formula; symmetry; case; functional; remark; result
Ti5GeSi2; Fmmm; As on the Si site, substituted fraction x = 1/8; hybrid DFT (HSE06); doubtful: it includes the strain energy of another functional's geometry; energy of substitution -0.57 eV
stannite copper cadmium germanium selenide; -; Na on the Cd site, substituted fraction x = 1/4; DFT (PBEsol); -; energy of substitution -0.29 eV
ScTeSe4; C2/m; ultrathin sheet, 1 monolayer; r2SCAN+D3(BJ); -; cleavage energy Ecl 0.36 J m-2
CdZn3Y2Mg; Cm; -; DFT (r2SCAN); -; "mass density 5.772 g/cc; mean NN distance 2.764 angstrom; lattice parameter along the a axis 10.37 angstrom; b-axis length 4.537 angstrom; unit-cell parameter c 6.561 angstrom; β (conventional cell) 107.8 degrees"